First-principles data

| Formula | Space group | System | Theory | no. of unpaired e⁻ (charge +2) | no. of unpaired e⁻ (charge +1) | no. of unpaired e⁻ (charge -1) |
|---|---|---|---|---|---|---|
| Sr2LaGaO5 | Fmmm, orthorhombic | nitrogen replacing oxygen, site 16m at 0 0.15 0.15 | r2SCAN with HSE06 band edges | 1 | 0.00 | 0.00 |